Calculated properties

[ωB97X-D3(BJ)] gaseous BCl(OiPr)⁺, singlet, cation of: chloro(isopropoxo)boron: zero-point energy = 2.830 eV